DFT results

thermal ALD of Mo on Mo(110) using Cp2MoH2 followed by O₃, doses: 10 Pa for 2 s then 100 Pa for 10 s, with 5 s purges; a mean-field microkinetic model on r²SCAN+rVV10//rev-vdW-DF2 (worse than guessing on published processes) (remark: this model missed its lab check; the model has no sink for the precursor's carbon, so any that stays limits growth; saturation is unsure, as dense layers rebuild the surface; self-limited growth, with solid MoO2 favoured); net Mo growth per cycle (300 °C) 1.7 atoms/nm²; net Mo growth per cycle (400 °C) 1.6 atoms/nm²